Calculated properties

[r2SCAN+U] monoclinic ZnFe₃O(PO₄)₃ (space group P2₁/m): effective electron mass in the b direction = 4.2 m₀
[r²SCAN] Na4CrRh3S8 (space group R-3m): conduction-band effective mass parallel to the ab plane = 0.41 m₀, conduction-band effective mass along c = 0.97 m₀
[r2SCAN+rVV10] triclinic AuSe₄S₂Br₂ (space group P-1): electron effective mass me* at 14° from c = 1.8 m₀, electron effective mass at 25° from [1−11] = 6.3 m₀, electron effective mass at 21° from [110] = 8.4 m₀
[r2SCAN+rVV10] monoclinic TlAlTe₂ (space group C2/m): effective electron mass in the b direction = 0.21 m₀, electron effective mass along [10−1] = 0.23 m₀, electron effective mass at 7° from [101] = 0.32 m₀
[r2SCAN+rVV10] orthorhombic C₄H₅NO₂S₂ (space group P2₁2₁2₁): effective electron mass in the b direction = 4.3 m₀, conduction-band effective mass along c = 10 m₀, effective electron mass in the a direction = 24 m₀
[r2SCAN+rVV10] Cs3KSe4 (space group Immm): effective electron mass in the b direction = 0.20 m₀, effective electron mass in the a direction = 1.5 m₀
[r2SCAN+rVV10] TbTmS2Cl2 (space group Pmm2): effective electron mass in the a direction = 0.64 m₀, conduction-band effective mass along c = 0.89 m₀, effective electron mass in the b direction = 1.5 m₀
[r2SCAN+rVV10] monoclinic Rb₂Ge₂S₅ (space group C2/c): me* (5° from [100]) = 0.71 m₀, effective electron mass in the b direction = 0.75 m₀, me* (5° from c*) = 1.8 m₀